Simulation summary

formula & symmetry & system & functional & N(E) within ~0.2 eV of E_F [states/eV per atom] \\
\hline
Ag3Zn3In & P63/m & (0001) surface, 11.6 Å film & GGA-PBEsol & 0.276 \\
tetragonal LuCuAs2 & P4/nmm, tetragonal & - & GGA-PBEsol & 0.216 \\
tetragonal Hf2Cu2Ga & P4/mbm, tetragonal & - & HSE06 hybrid DFT & 0.402 \\
Zr4CoGa & P4/mcc & (101) surface, 8.3 Å film & SG4 & 1.301 \\
tetragonal Hf2Zn & I4/mmm, tetragonal & (100) slab, 6.4 Å slab & GGA-PBEsol & 1.371 \\
monoclinic Nb2RhS6 & C2/m, monoclinic & - & r²SCAN+D3(BJ) & 0.240 \\
TiAuAl & - & (11-20)-cut slab, slab thickness of about 9 Å & HSE06 hybrid DFT & 0.677 \\
trigonal La3BiSe2 & P-3m1, trigonal & (10-10) slab, 11.4 Å slab & DFT-LDA & 0.617 \\